{"formula": "ferroelectric LN", "sg": "R3c, rhombohedral", "xc": "GGA-PBEsol", "remark": "doubtful", "average electron effective mass [m_e]": 1.31}
{"formula": "Mg1 Sc4 Se8 Zn1", "sg": "F4̄3m, cubic", "case": "-0.5% biaxial strain parallel to (001)", "xc": "MACE-MPA-0 (machine-learned potential)", "energy difference ΔE with respect to the unstrained lattice [meV per atom]": 0.257, "⟨σ∥⟩ (tension positive) [GPa]": -0.333}